Within r2SCAN meta-GGA, Na4O2F5 (C2/m) is found to have a DOS effective mass m_d* of the conduction band of 5.4 m_0, a CB effective density of states at 300 K of 3.1e+20 per cm³, an opposite-spin CB edge relative to the overall CB minimum of 0.62 eV, a hole mass of 8.3 m_0, a m_h* (DOS) of 9.1 m_0 and a VB effective density of states at 300 K of 6.8e+20 per cm³. Within r²SCAN+rVV10, Cd2KCs3Br8 (P-3m1) is found to have a DOS effective mass m_d* of the conduction band of 0.41 m_0, a CB effective density of states at 300 K of 6.5e+18 per cm³, an energy separation to the next conduction band of 0.80 eV, a hole mass of 3.3 m_0, a m_h* (DOS) of 4.8 m_0 and a VB effective density of states at 300 K of 2.7e+20 per cm³.